* N2S3O (Cc): G₀W₀@r2SCAN, before the exciton calculated G₀W₀ quasiparticle gap (excitonic effects neglected) 4.25 eV
* GaS (R-3m): G₀W₀@r2SCAN, before the exciton calculated G₀W₀ quasiparticle gap (excitonic effects neglected) 2.85 eV